[HSE] Ca4MgAg3 (P4/mmm), neutral O interstitial, 32-atom cell, from the pure elements (remark: doubtful: it includes the strain energy of another functional's geometry): formation energy = -4.70 eV
[r²SCAN+D4] KTl (Cmce), neutral O interstitial, 24-atom cell, Tl-rich: formation energy = -2.54 eV
[r²SCAN+D3(BJ)-ATM] NbCs2SBr5 (I4mm), v_Br^0 (site 1 of 2), 36-atom cell, from the pure elements: formation energy = 1.75 eV
[r²SCAN] Sn4Pt3 (R-3m), v_Pt^0 (next to 1 Pt and 7 Sn), 28-atom cell, Sn-rich: formation energy = 0.69 eV
[GGA-PBEsol] ordered Hf0.75Ti0.25N (Cmmm), v_N^0 (next to 4 Hf and 2 Ti), 32-atom cell, from the pure elements (remark: doubtful): formation energy = 3.23 eV
[HSE] ordered Ge0.5Si3Sn0.5C3 (Cm), v_Si^0 (site 5 of 6), 28-atom cell, from the pure elements (remark: doubtful: it includes the strain energy of another functional's geometry): formation energy = 0.77 eV
[HSE] ZnBa3O4 (R-3c), Zn_i^0, 32-atom cell, from the pure elements (remark: doubtful: it includes the strain energy of another functional's geometry): formation energy = 2.84 eV
[GGA-PBEsol] Pt3ZrMg2 (P4/mmm), Zr_Pt^0 (next to 8 Mg and 4 Pt), 24-atom cell, from the pure elements: formation energy = 2.87 eV
[r²SCAN] Sn2Sc5Sb (I4/mcm), Sb_Sn^0, 32-atom cell, from the pure elements: formation energy = -0.57 eV
[HSE] Au6Cu (P4/mmm), neutral Au vacancy (10-fold site), 28-atom cell, Cu-rich (remark: doubtful: it includes the strain energy of another functional's geometry): formation energy = 0.97 eV
[GGA-PBEsol] ordered Ga0.5Al1.5NAs (Pm), Al_Ga^0, 32-atom cell, from the pure elements: formation energy = -0.96 eV
[PET-OMat-S (machine-learned potential)] InTlSr2I6 (R3), v_Sr^0 (site 1 of 2), 30-atom cell, from the pure elements: formation energy = 4.53 eV
[GGA-PBEsol] Ga2AsSb (P21), neutral Sb vacancy, 32-atom cell, from the pure elements: formation energy = 0.68 eV
[GGA-PBEsol] CoBaO3 (R-3m), v_Ba^0 (19-fold site), 30-atom cell, from the pure elements (remark: doubtful): formation energy = 7.70 eV
[r²SCAN] Ga7Zn5La (C2), v_Zn^0 (next to 6 Ga and 4 Zn), 26-atom cell, from the pure elements: formation energy = -0.09 eV
[AM05] Cd3LiCsO4 (Cm), v_Cd^0 (site 3 of 3), 27-atom cell, from the pure elements (remark: doubtful: it includes the strain energy of another functional's geometry): formation energy = 3.84 eV
[r²SCAN] GaNiFeNb (I-4m2), v_Ni^0, 32-atom cell, from the pure elements: formation energy = 1.10 eV
[PET-OMAD-S+D3(BJ) (machine-learned potential)] ordered GaAs0.125Sb0.875 (P2), v_Sb^0 (site 1 of 3), 32-atom cell, from the pure elements: formation energy = 2.47 eV
[SevenNet-l3i5 (machine-learned potential)] ScHf5Si4 (P4/m), neutral Hf vacancy (6-fold site), 40-atom cell, from the pure elements: formation energy = 3.30 eV
[PET-OMAD-S (machine-learned potential)] Ga3In3As4Sb2 (Pm), v_Ga^0 (site 3 of 3), 24-atom cell, from the pure elements: formation energy = 1.78 eV
[HSE] ordered GeSe0.4Te0.6 (Cm), v_Ge^0 (site 5 of 5), 30-atom cell, from the pure elements (remark: doubtful: it includes the strain energy of another functional's geometry): formation energy = 0.59 eV
[TM] VTe2H (R3m), neutral V vacancy, 28-atom cell, from the pure elements (remark: doubtful: it includes the strain energy of another functional's geometry): formation energy = 4.04 eV
[GGA-PBEsol] Hg5ZnTe6 (P3m1), neutral Hg vacancy (site 4 of 5), 48-atom cell, from the pure elements: formation energy = 1.29 eV
[BEEF-vdW] In3CoY8 (P63mc), Co_In^0, 24-atom cell, from the pure elements (remark: doubtful: it includes the strain energy of another functional's geometry): formation energy = 1.37 eV